Q: What does r2SCAN+rVV10 give for a surface O atom (bonded to Si, and to B of the adsorbate; 0.5 Å below the adsorbate-free surface's top heavy atom; one of 3 alike) beside the adsorbed product of the step O-H* + (O)2BCl* → (O)3B* + HCl (earlier: BCl3 binds at O-H and loses Cl as HCl, then the grafted group loses Cl as HCl to another O-H) on SiO₂ (amorphous, 4.1 surface OH per nm²) (coverage 0.69 per nm²) (remark: one small patch, and a learned potential made the glass; the surface is metastable, as it has a lower form; the product may have lower forms)?
A: The O–Si bond length is 1.66 Å and the r(O_surf–B_ads) is 1.39 Å.